DFT results

transition-state theory on HSE06-D3(BJ)//r2SCAN+rVV10 run on hydroxylated HfO2(-111) of the monoclinic phase, with 2.3 terminal and 2.3 bridging OH groups per nm², reaction O-H* + BCl3 → O-BCl2* + HCl (first ligand exchange), 1.31 nm² cell (remark: r2SCAN+rVV10 missed its lab check on barriers; a higher saddle may lie on the way; other bonds change too; the products lie above the transition state; the saddle may be that of another motion) finished: log10 of the first-order rate constant in s⁻¹ for barrier crossing from the adsorbed state at 100 °C = 4.0, log10 of the first-order rate constant in s⁻¹ for barrier crossing from the adsorbed state at 200 °C = 6.2, log10 of the first-order rate constant in s⁻¹ for barrier crossing from the adsorbed state at 300 °C = 7.7, log10 of the first-order rate constant in s⁻¹ for barrier crossing from the adsorbed state at 400 °C = 8.7
r2SCAN+rVV10 run on rock-salt MgO with 2 Ga in place of Mg and 2 Li in place of Mg in a 16 f.u. cell, lowest arrangement found, stress-free, space group P4/mmm (remark: not checked against measurements) finished: mean bond distance around Mg = 2.086 Å, shortest Mg bond length = 2.030 Å, effective co-ordination number of magnesium = 6, maximum Mg displacement from the ideal position = 0.06 Å, mean bond distance around Li = 2.151 Å, shortest Li bond length = 2.081 Å
r2SCAN+rVV10 run on rearranged bare β-Si3N4(0001) after HF adsorption to a coverage of 9.3 nm⁻², 1.50 nm² cell (remark: a rebuilt layer, which a real surface needn't reach) finished: mean Bader charge before the modification, lifted surface N bonded to 3 H of the added atoms = -2.36 e, mean net Bader charge after modification, lifted surface N atoms bonded to 3 added H atoms = -1.18 e, average pre-modification N–Si bond distance over the unbroken backbonds of lifted surface N coordinated to 3 added H = 1.698 Å, final mean length of the N–Si back bonds that survive modification, for surface N lifted and bonded to 3 added H = 2.046 Å
DFT-HSE06 run on C (Fd-3m), Zn on C's site, charge +1, spin 3/2, about Td symmetry finished: total carbon spin population = 2.66 electrons, total zinc spin population = 0.34 electrons